Simulation summary

Formula; Space group; Case; measured; Method; Theoretical E_gap [eV]
Sc2S3; C2/c; (010) facet, 10.8 Å film; bulk Sc2S3 (Fddd): band gap = 2.8 eV; WC; 1.62
TiAg8; I4/mmm; -; -; PBEsol+DMFT; 0.00
MgV4GaC2; P-6m2; -; -; r2SCAN+D3(BJ)-ATM; 0.00
BaMgAg; Pnma; (001) facet, 9.0 Å film; -; HSE12s; 0.00
InGaAl2O6; C2/c; (100) surface, 8.0 Å film; -; GGA-PBEsol; 2.17
YNbO4; P2/c; (010) facet, 16.2 Å film; bulk YNbO4 (C2/c): optical gap = 4.3 eV (luminescence excitation spectrum); HSE; 4.74
Hf5MoRu4; P4/mmm; (101) surface, 12.6 Å film; -; HSE; 0.00
ordered In0.5Al0.5Se; P-1; (100) facet, 4.9 Å film; -; HSE; 2.03
MgFe6Ge4; R-3m; (0001) surface, 19.5 Å film; -; PBEsol+DMFT; 0.00
ordered CaAuP0.5Sb0.5; P3m1; -; -; HSE12s; 0.00
Ba3AuAg3; C2/m; (100) facet, 11.2 Å film; -; HSE; 0.00
Ba4TeI4; C2/m; (010) surface, 7.3 Å film; -; HSEsol; 0.00
CsK3Ta3BiO12; R-3m; -; -; GGA-PBEsol; 0.45
Ti2VCN2; I4/mmm; (001) facet, 12.7 Å film; -; GGA-PBEsol; 0.00
Ba2Au2Sn; Immm; (100) facet, 9.5 Å film; -; HSEsol; 0.00
Li2PbGeSe4; I-42m; (100) facet, 3.4 Å film; -; HSE; 2.48